infinite-layer SrCuO2 [P4/mmm]
functional: r2SCAN meta-GGA
dNN(Cu–O): 1.95 Å
dNN(Sr–O): 2.61 Å

NbCuSi [I4/mmm]
functional: r2SCAN meta-GGA
remark: metallic, and in good metals electrons carry most of the heat
Pugh's ratio B/G: 1.77
P-wave velocity VP: 6.82 km s⁻¹
transverse elastic wave velocity vt: 3.87 km s⁻¹
mean acoustic wave velocity: 4.30 km s⁻¹
Debye characteristic temperature: 532 K
glass limit of κ_lat: 1.4 W/(m K)

CuZn4Al [Fmmm]
functional: r2SCAN meta-GGA
average QTAIM charge of Cu: -1.15 e
average QTAIM charge of Zn: -0.05 e
average QTAIM charge of Al: 1.36 e

Ba2CaAmO6 [P21/c]
functional: r2SCAN meta-GGA
average electron effective mass: 20.00 m_0

Tl3La2BiSe6 [C2/m]
functional: r²SCAN+rVV10
ΔE_hull: 5 meV per atom
E_coh: 4.12 eV per atom
density: 7.03 g/cm^3
ΔEf with SOC: -1.199 eV per atom

BeNiPdO4 [Imma]
functional: r²SCAN+U
average spin moment per Ni atom including induced moments: 2 Bohr magnetons

SrMo2O2(P2O7)2 [P21/c]
functional: HSE06 hybrid DFT
theoretical smallest direct band-gap energy Eg,dir: 3.22 eV

NpRu2Si2 [I4/mmm]
functional: r2SCAN meta-GGA
average Bader volume of Np: 20.0 Å3
average Bader volume of Ru: 18.5 Å3
average Bader volume of Si: 13.6 Å3

La2Mg6Si3 [P-62m]
functional: r2SCAN meta-GGA
D(EF): 0.13 per eV per atom

AgZn4Ga5 [C2/m]
functional: r2SCAN meta-GGA
average QTAIM charge of Ag: -0.27 e
average QTAIM charge of Zn: 0.05 e
average QTAIM charge of Ga: 0.02 e

Ti2MoSn [Cmcm]
functional: r2SCAN meta-GGA
Ti 3d PDOS at EF (states/eV/Ti atom): 0.51
Mo 4d PDOS at EF (states/eV/Mo atom): 0.19
Sn 5s PDOS at EF (states/eV/Sn atom): 0.006
Sn 5p PDOS at EF (states/eV/Sn atom): 0.041

Sr2ZnBi2 [Pbcm]
functional: r²SCAN+rVV10
K0: 34 GPa

Ca2PtAu [P21/m]
functional: r2SCAN meta-GGA
volume: 23.9 A^3/atom

TcSeS [F-43m]
functional: r2SCAN meta-GGA
dNN(Tc–S): 2.30 Å
dNN(Tc–Se): 2.63 Å

VW8 [I4/mmm]
functional: r2SCAN meta-GGA
average interband dielectric loss factor ε″ over the 800–2500 nm band: 26

Ca3Pt3Tl2Pb [Amm2]
functional: r2SCAN meta-GGA
6s-projected electron count per Pb site in the occupied bands: 1.7
centroid of the occupied Pb 6s PDOS (EF = 0): -8.86 eV
6p-projected electron count per Pb site in the occupied bands: 2.9
centroid of the occupied Pb 6p PDOS (EF = 0): -2.88 eV

La6Ag2In [Immm]
functional: r2SCAN meta-GGA
theoretical energy band gap: 0.00 eV

Cs2IrCl5F [I4mm]
functional: r²SCAN+rVV10
average electron effective mass: 11.00 m_0

Mo2Zn9Al3 [P-3m1]
functional: r2SCAN meta-GGA
D(EF): 0.26 per eV per atom

MgNbRuIr [F-43m]
functional: r2SCAN meta-GGA
formation enthalpy: -0.54 eV per atom

H5IO6 [P21/c]
functional: r²SCAN+rVV10
average QTAIM charge of H: 0.66 e
average QTAIM charge of I: 3.69 e
average QTAIM charge of O: -1.16 e

Ba2GeSe2S2 [P21/m]
functional: r²SCAN+rVV10
dNN(Ge–S): 2.21 Å
dNN(Ge–Se): 2.33 Å
dNN(Ba–S): 3.08 Å

CrFe7 [I4/mmm]
functional: r2SCAN meta-GGA
magnetisation μ0M: 1.83 T
spin polarization P at the Fermi energy: -9 %

CaMg2TcN4 [Pmn21]
functional: r2SCAN meta-GGA
formation enthalpy: -0.80 eV per atom

PdCu5Zn6 [Cmmm]
functional: r2SCAN meta-GGA
imaginary part of the dielectric constant due to interband transitions at 0.5 eV: 105
imaginary part of the dielectric constant due to interband transitions at 0.75 eV: 26
imaginary part of the dielectric constant due to interband transitions at 1 eV: 9.1
imaginary part of the dielectric constant due to interband transitions at 1.25 eV: 4.4
imaginary part of the dielectric constant due to interband transitions at 1.5 eV: 2.4
imaginary part of the dielectric constant due to interband transitions at 2 eV: 1.3

Na2CeCl5 [Cmcm]
functional: r²SCAN+U
average Bader volume of Na: 9.8 Å3
average Bader volume of Ce: 20.7 Å3
average Bader volume of Cl: 36.9 Å3

MnFeIrSi [F-43m]
functional: r2SCAN meta-GGA
CIE L*: 74
a* value: 0.00
CIELAB b* (+ yellow, − blue): -4
chroma C*: 4

BaCu3In2 [Cmcm]
functional: r2SCAN meta-GGA
width of the hyperbolic region: 0.00 eV
average interband dielectric loss factor ε″ over the 800–2500 nm band: 44

Ba5CaAg4 [C2/m]
functional: r2SCAN meta-GGA
first-neighbor distance r(Ag–Ag): 2.99 Å
dNN(Ca–Ag): 3.02 Å
dNN(Ba–Ag): 3.37 Å

La6P5S [C2/m]
functional: r²SCAN+rVV10
product of resistivity and electron mean free path along the least favourable axis: 40.8 ×10⁻¹⁶ Ω m²

Fr2ZrI6 [Fm-3m]
functional: r²SCAN+rVV10
average QTAIM charge of Fr: 0.84 e
average QTAIM charge of Zr: 2.05 e
average QTAIM charge of I: -0.62 e

PbLuF5 [C2/c]
functional: r2SCAN meta-GGA
theoretical energy band gap: 5.56 eV